Computed values

[r2SCAN+rVV10] Ti impurity at the coincidence-matched Mo(110)/bilayer-graphene heterointerface, one solute atom per 1.12 nm², matched at 16:22 surface cells, rotated by 6.2°, graphene strained by -0.1% and -2.6% (remark: not checked against measurements; an idealized interface, with no sites tried inside the graphene): free-surface segregation energy from a substitutional site in bulk Mo (negative if bound) (solute on the graphene fracture surface) = 4.34 eV
[r²SCAN] Co at the coincidence interface of Mo(110) with TiN(001), one solute atom per 0.84 nm², matched at 12:10 surface cells, rotated by 26.2°, TiN strained by -1.9% and -4.1% (remark: not checked against measurements; an idealized interface, with no sites tried inside the TiN; the fracture surfaces are metastable): free-surface segregation energy of a substitutional solute in molybdenum, segregated to the Mo fracture surface (negative if bound) = -1.73 eV
[r²SCAN] Cu at the Mo(110)/Ti(0001) coincidence interface, 1.05 nm² of interface per solute atom, supercell with 15:14 surface cells, rotation angle 0.4°, in-plane strains in Ti of 1.4% and -0.6% (remark: not checked against measurements; an idealized interface, with no sites tried inside the Ti; the partner has distorted; may depend strongly on the coverage; the host has moments that may be an artifact): free-surface segregation energy of a substitutional solute in molybdenum, segregated to the Mo fracture surface (negative if bound) = -0.87 eV
[r²SCAN] Pd at the Mo(110)/Ru(0001) coincidence interface, 1.05 nm² of interface per solute atom, supercell with 15:16 surface cells, rotation angle 24.7°, in-plane strains in Ru of 3% and 0.9% (remark: not checked against measurements; an idealized interface, with no sites tried inside the Ru): free-surface segregation energy of a substitutional solute in molybdenum, segregated to the Mo fracture surface (negative if bound) = -1.33 eV